According to r2SCAN+rVV10, the reaction MoO2Cl2 → MoO2Cl(H)* + Cl* (addition of the surface's O-H to its oxo ligand, with what it took from the surface in brackets, in which further bonds part too) on aminated (001) surface of monoclinic HfO2 with bridging NH2 and OH densities of 3.8 and 3.8 nm⁻², respectively (1.06 nm² supercell) (remark: other bonds change too; the slab has a lower form) has a length of the new H-O bond in the product of 0.96 Å and a length of the new Mo-O bond in the product of 2.16 Å.